Calculated properties

HSEsol run on Pb₁₅CrTe₁₆ [Im3̄m] finished: crystal density = 8.25 g/cc, formation energy ΔE_cp relative to the most competing phases = 28 meV per atom
rev-vdW-DF2 run on Sn₁₅SiH₆₄ [P1] finished: crystal density = 2.42 g/cc, formation energy ΔE_cp relative to the most competing phases = 261 meV per atom
r²SCAN run on Er₃Pd₈Sb₄ [Fm3̄m] finished: crystal density = 10.81 g/cc, formation energy ΔE_cp relative to the most competing phases = 35 meV per atom, electronic DOS g(E_F) = 0.56 per eV per atom
r²SCAN run on Sc11Ga20TcO48 [F222], no spin finished: crystal density = 5.38 g/cc, cohesive energy E_c = 5.65 eV atom⁻¹
r2SCAN+rVV10 run on BiSb3S6 [P21/m] finished: crystal density = 5.10 g/cc, formation energy ΔE_cp relative to the most competing phases = 22 meV per atom, cohesive energy E_c = 3.27 eV atom⁻¹
r²SCAN run on RhGe₁₅Te₈Se₈ [P1] finished: crystal density = 5.81 g/cc, formation energy ΔE_cp relative to the most competing phases = 120 meV per atom, cohesive energy E_c = 3.27 eV atom⁻¹
r²SCAN run on SrHf₄N₆ [C2/m] finished: crystal density = 9.70 g/cc, formation energy ΔE_cp relative to the most competing phases = 31 meV per atom, cohesive energy E_c = 6.88 eV atom⁻¹
r2SCAN+rVV10 run on smithsonite (zinc(II) carbonate) finished: crystal density = 4.51 g/cc, formation energy ΔE_cp relative to the most competing phases = -127 meV per atom, cohesive energy E_c = 5.21 eV atom⁻¹ [experimental value: density = 4.35 g/cm³ (smithsonite, mean specific gravity of gem material)]
r²SCAN run on V₆₄CuAl₃₁C₃₂ [P6̄m2] finished: crystal density = 4.99 g/cc, formation energy ΔE_cp relative to the most competing phases = 4 meV per atom, cohesive energy E_c = 5.72 eV atom⁻¹, electronic DOS g(E_F) = 0.58 per eV per atom
r2SCAN+U run on perovskite MnVO3 [Pnma] finished: crystal density = 5.11 g/cc, formation energy ΔE_cp relative to the most competing phases = 57 meV per atom
r²SCAN run on Fe₁₄AlSi [P4/mmm] finished: crystal density = 7.41 g/cc, formation energy ΔE_cp relative to the most competing phases = 11 meV per atom, cohesive energy E_c = 4.70 eV atom⁻¹, electronic DOS g(E_F) = 0.53 per eV per atom
r²SCAN run on GdAuAl₂ [Cmcm] finished: crystal density = 8.65 g/cc, formation energy ΔE_cp relative to the most competing phases = 15 meV per atom, cohesive energy E_c = 4.35 eV atom⁻¹, electronic DOS g(E_F) = 0.24 per eV per atom
r2SCAN+U run on LaCrO3 [R-3c] finished: crystal density = 6.75 g/cc, formation energy ΔE_cp relative to the most competing phases = -125 meV per atom [experimental value: LaCrO3 (perovskite, Pnma): density = 6.74 g/cm³]
r²SCAN run on Ba2TiSi2O8 [P4bm] finished: crystal density = 4.41 g/cc, formation energy ΔE_cp relative to the most competing phases = -19 meV per atom, cohesive energy E_c = 6.41 eV atom⁻¹ [experimental value: density = 4.45 g/cm³ (fresnoite, single crystal)]
r2SCAN+rVV10 run on Rb2In7Bi [P4mm] finished: crystal density = 6.18 g/cc, formation energy ΔE_cp relative to the most competing phases = 9 meV per atom, cohesive energy E_c = 2.52 eV atom⁻¹, electronic DOS g(E_F) = 0.33 per eV per atom
r2SCAN+rVV10 run on Bi2SnTe4 [R-3m] finished: crystal density = 7.33 g/cc, formation energy ΔE_cp relative to the most competing phases = -4 meV per atom, cohesive energy E_c = 2.93 eV atom⁻¹ [experimental value: density = 7.49 g/cm³ (trigonal, calculated from lattice parameters)]
r²SCAN run on YMg₂Si₂ [P3̄m1] finished: crystal density = 2.84 g/cc, formation energy ΔE_cp relative to the most competing phases = 132 meV per atom, cohesive energy E_c = 3.73 eV atom⁻¹, electronic DOS g(E_F) = 0.40 per eV per atom
r²SCAN run on ScGa₂₄B₇N₃₂ [P1], treated as non-magnetic finished: crystal density = 5.58 g/cc, cohesive energy E_c = 4.84 eV atom⁻¹
r2SCAN+rVV10 run on SbS₂ [C2/m] finished: crystal density = 4.29 g/cc, formation energy ΔE_cp relative to the most competing phases = 6 meV per atom, cohesive energy E_c = 3.22 eV atom⁻¹
r2SCAN+rVV10 run on ScNbNi₂Sn₂ [I4̄2d] finished: crystal density = 7.56 g/cc, formation energy ΔE_cp relative to the most competing phases = -117 meV per atom, cohesive energy E_c = 5.23 eV atom⁻¹
r2SCANh run on CaMg₁₅C₈ [F4̄3m] finished: crystal density = 2.53 g/cc, formation energy ΔE_cp relative to the most competing phases = 221 meV per atom
BEEF-vdW run on TiPt6Ga [P4/mmm] finished: crystal density = 17.12 g/cc, formation energy ΔE_cp relative to the most competing phases = -5 meV per atom, electronic DOS g(E_F) = 0.58 per eV per atom
r2SCAN+rVV10 run on Cd₄MnSeS₄ [I4̄] finished: crystal density = 4.76 g/cc, formation energy ΔE_cp relative to the most competing phases = 13 meV per atom, cohesive energy E_c = 3.19 eV atom⁻¹
revTPSS run on fluorite-type nickel disilicide finished: crystal density = 4.92 g/cc, electronic DOS g(E_F) = 0.30 per eV per atom [experimental value: density = 4.83 g/cm³ (cubic, 298 K)]
r²SCAN run on Rh₃₁Zn [Pm3̄m] finished: crystal density = 12.32 g/cc, formation energy ΔE_cp relative to the most competing phases = 8 meV per atom, cohesive energy E_c = 5.31 eV atom⁻¹, electronic DOS g(E_F) = 1.18 per eV per atom
r²SCAN run on La₅Ge₄ [Pnma] finished: crystal density = 6.27 g/cc, formation energy ΔE_cp relative to the most competing phases = 13 meV per atom, cohesive energy E_c = 4.86 eV atom⁻¹, electronic DOS g(E_F) = 0.29 per eV per atom
r²SCAN run on SrMgPt [Pnma] finished: crystal density = 7.07 g/cc, formation energy ΔE_cp relative to the most competing phases = -35 meV per atom, cohesive energy E_c = 3.86 eV atom⁻¹, electronic DOS g(E_F) = 0.31 per eV per atom
r²SCAN run on Sc₂₂Ge₂₀B [I4mm], treated as non-magnetic finished: crystal density = 4.99 g/cc, cohesive energy E_c = 4.86 eV atom⁻¹, electronic DOS g(E_F) = 0.433 per eV per atom
r²SCAN run on ErNbO4 [C2/c] finished: crystal density = 7.48 g/cc, formation energy ΔE_cp relative to the most competing phases = -112 meV per atom
r²SCAN run on Ba₈SrAu₄ReO₁₆ [Pm] finished: crystal density = 7.07 g/cc, formation energy ΔE_cp relative to the most competing phases = 116 meV per atom, cohesive energy E_c = 4.89 eV atom⁻¹
rev-vdW-DF2 run on Bi₂Se [P3̄m1] finished: crystal density = 8.81 g/cc, formation energy ΔE_cp relative to the most competing phases = 50 meV per atom, electronic DOS g(E_F) = 0.53 per eV per atom
r²SCAN run on NaLiAu2Ge2 [Pmn21] finished: crystal density = 8.24 g/cc, formation energy ΔE_cp relative to the most competing phases = 54 meV per atom, cohesive energy E_c = 3.17 eV atom⁻¹, electronic DOS g(E_F) = 0.23 per eV per atom